Simulation summary

We ran r2SCAN on the (201) surface of CuScAs2O7 [C2] and found that its specific surface energy is 0.57 J m-2.
When spinel cadmium ferrite [Fd-3m] is calculated with PBEsol+DMFT at 600 K with no U on the anions, the photon energy at α = 5 × 10⁴ cm⁻¹ for an insulator in DMFT is 2.7 eV, the α_DMFT(λ = 633 nm) is 1.1 per μm, the reflectivity at 633 nm (DMFT) is 14 %, the calculated paramagnetic bandgap E_g in the dynamical mean-field theory optics calculation is 1.3 eV and the DMFT solar absorptance of an insulating film 200 nm thick is 23 %. When it is measured, the band gap is 2.3 eV.
When the (211) surface of CaPd4P2 [P4_2/mnm] is calculated with r2SCAN, the specific surface energy is 1.07 J m-2.
We ran AMSET without the carriers' screening of phonons (r2SCAN's bands fitted to HSE06's, with spin-orbit coupling) on ZnInPS [R3m] and found that its μ_h (AMSET, 600 K) is 26 cm²/(V s), its AMSET-calculated p-type power factor maximized over carrier concentration at 600 K is 14.6 μW/(cm K²), its thermoelectric power from AMSET for 10¹⁹ holes/cm³ at 600 K is 380 uV/K, its peak p-type ZT at 600 K with an assumed lattice thermal conductivity is 0.52, its hole drift mobility along the second-best axis at T = 600 K from AMSET is 37 cm²/(V s) and its intrinsic hole–polar-phonon scattering rate at 600 K is 111.8 per ps.